Computed values

| compound | symmetry | case | method | remark | energy of substitution [eV] |
|---|---|---|---|---|---|
| Li2 O6 Te1 Ti1 | R3, no. 146 | cadmium substitutional on lithium (3-fold site), sublattice concentration 1/8 | mBEEF | doubtful: it includes the strain energy of another functional's geometry | 3.57 |
| F6 Fr2 Rb1 Sc1 | Fm-3m, no. 225 | titanium substitutional on scandium, sublattice concentration 1/4 | OFR2 | doubtful: it includes the strain energy of another functional's geometry | 2.57 |
| Pt3B | P2221 | Ga substituting for B, 1 in 8 | SevenNet-0 (machine-learned potential) | - | -0.10 |
| Zn8S3Se4Te | P3m1 | In substituting for Zn (site 2 of 8), 1 in 24 | GGA-PBEsol | - | 1.64 |
| Sr2AuBiO6 | C2/m | Lu substituting for Sr, 1 in 10 | r2SCAN+rVV10 | - | -1.10 |
| PbBiO2F | P21/m | Sn substituting for Pb, 1 in 6 | optPBE-vdW | doubtful: it includes the strain energy of another functional's geometry | -0.22 |
| Al1 F1 O4 Sr3 | I4/mcm, no. 140 | lanthanum substitutional on strontium (10-fold site), sublattice concentration 1/12 | WC | doubtful: it includes the strain energy of another functional's geometry | 1.76 |
| YPt3P | Pm | S substituting for P, 1 in 6 | GGA-PBEsol | - | 1.23 |